Crystal, Symmetry, Case, Method, Remark, Result
NbGe2, "I4/mmm, no. 139", -, DFT-HSE06, -, elastic-constant Debye temperature T_D 499.2 K
In4P3Sb, "Amm2, no. 38", "biaxially strained by +1.5% in the (100) plane, cell otherwise fixed", DFT-PBEsol, without LO-TO splitting, highest Γ-point phonon frequency 293 cm-1
Hg4Mg3Se2Te5, R3m, -, DFT-HSE06, -, V/N 32.7 Å3/atom
InAlGa2TeSe3, Cm, -0.8% biaxial strain in the (100) plane, rVV10, -, V/N 28.3 Å3/atom
Sc4TeSe5, "C2, no. 5", -, evGW0@PBEsol, -, theoretical band gap 2.26 eV
HfRuN2, Pmma, -, DFT (LDA), -, DOS within ~0.2 eV of E_F 0.527 states/eV per atom
Ga2Al4N5P, "P3m1, no. 156", "(11-20) biaxial strain, ε = +2.25%", PET-OMat-S (machine-learned potential), without LO-TO splitting, highest Γ-point phonon frequency 760 cm-1
Cs3PS3, "R3m, no. 160", [1-100] axis strained uniaxially by -1.5%, DFT-PBEsol, -, theoretical minimum direct band gap 2.475 eV
Nb4GaSi, "I422, no. 97", -, BEEF-vdW, -, formation energy per atom -0.41 eV per atom
RbMg4Sb3, "P4/mmm, no. 123", at 2 gigapascals, DFT-HSE06, without LO-TO splitting, highest Γ-point phonon frequency 290 cm-1
Mg6Ga3SiGe2, C2, -, DFT-r2SCAN, -, bulk modulus B 61 GPa
TaPbP, "P4/nmm, no. 129", -, HSE03, -, theoretical band gap 0.00 eV
CTe2, Pa-3, -, vdW-DF2, without LO-TO splitting, highest Γ-point phonon frequency 1030 cm-1
Ni2In3, "P-3m1, no. 164", -, PBEsol+DMFT, -, largest long-lived d-shell local moment in the paramagnetic state 0.039 μ_B; largest instantaneous d-shell moment m_inst 0.953 μ_B; quasiparticle mass enhancement 1.212
InBiTe2, "R3m, no. 160", -, DFT (LDA), -, V/N 32.3 Å3/atom
Ti2PtS3Se3, "P3m1, no. 156", -, HISS, -, theoretical minimum direct band gap 1.000 eV
Ca4N2HCl, "R-3m, no. 166", -, PET-MAD-S 1.6 (machine-learned potential), -, G_H 35.61 GPa; Young's modulus E in the Hill approximation 85.23 GPa; C11 131.9 GPa; C12 31.46 GPa; C13 29.45 GPa; C33 42.10 GPa
BiOF, P63mc, -, DFT-PBEsol, without LO-TO splitting, highest Γ-point phonon frequency 425 cm-1
Na2AcYS4, "P2/m, no. 10", at 4.5 gigapascals, DFT-PBEsol, without LO-TO splitting, highest Γ-point phonon frequency 290 cm-1
Al2CO, "P-4m2, no. 115", -, DD-r²SCANH, -, theoretical band gap 2.52 eV
TlCdRhCl6, "P312, no. 149", -, r²SCANh, -, theoretical minimum direct band gap 3.073 eV
SnGe3C2, "P3m1, no. 156", "(0001) biaxial strain, ε = -0.8%", PBEsol+D3, -, DOS within ~0.2 eV of E_F 0.138 states/eV per atom
CaMnRhP2, "I-4m2, no. 119", "uniaxial [100] strain of +1%, laterally clamped", DFT-r2SCAN, -, "DOS within ~0.2 eV of E_F 0.367 states/eV per atom; strain-induced change in total energy 1.312 meV/atom; uniaxial stress (+ tensile, − compressive) 2.743 GPa"
Ti6In2CN, "Fm-3m, no. 225", -, DFT-r2SCAN, -, DOS within ~0.4 eV of E_F 0.900 states/eV per atom; G_H 65.39 GPa; Young's modulus E in the Hill approximation 172.7 GPa; maximum zone-centre phonon frequency ω_max of the modelled cell 623.8 cm-1; Ti3InN–Ti3InC mixing energy (Pm-3m endmembers as reference) -4.787 meV/atom; ν (Hill average) 0.321